At the PBEsol level, diffusion of the pair of substitutional Sb and a vacancy on Si sites along the (114)[1-10] symmetric tilt grain boundary in C11b MoSi2 (remark: not checked against measurements) shows a point-defect segregation energy from bulk MoSi2 (negative if exothermic) of -3.34 eV.